Formula; Space group; System; Method; Result
BaMgSnAs2; Cc; Ca dopant on a Ba site, on 1 of 6 sublattice sites; MS0; electronic density of states near the Fermi level (within about 0.4 eV) 0.139 states/eV per atom
SrIrGe3; I4mm; neutral Sr vacancy, 25-atom simulation cell; DFT (PBEsol); electronic density of states near the Fermi level (within about 0.4 eV) 0.448 states/eV per atom
ZrNb5C5; P-1; -; DFT (r2SCAN); electronic density of states near the Fermi level (within about 0.4 eV) 0.358 states/eV per atom
Ta3W5C3N5; Pm; neutral N vacancy (site 1 of 5), 32-atom simulation cell; DFT (r2SCAN); electronic density of states near the Fermi level (within about 0.4 eV) 0.418 states/eV per atom
Y2Pt; Pnma; Ag dopant on a Pt site, on 1 of 8 sublattice sites; hybrid DFT (HSE06); electronic density of states near the Fermi level (within about 0.4 eV) 0.764 states/eV per atom
BaMgAu; P-6m2; K dopant on a Ba site, on 1 of 8 sublattice sites; optB88-vdW; electronic density of states near the Fermi level (within about 0.4 eV) 0.658 states/eV per atom
L21 CrCo2Ga; -; Mo dopant on a Cr site, on 1 of 8 sublattice sites; DFT (PBEsol); "electronic density of states near the Fermi level (within about 0.4 eV) 0.886 states/eV per atom; degree of spin polarisation around EF 80.04 %; net spin magnetic moment per cell 24.04 μ_B; largest on-site spin moment 1.700 μ_B"
Pt4S3Te5; P3m1; neutral S vacancy (site 1 of 3), 36-atom cell; r2SCAN+rVV10; electronic density of states near the Fermi level (within about 0.4 eV) 0.364 states/eV per atom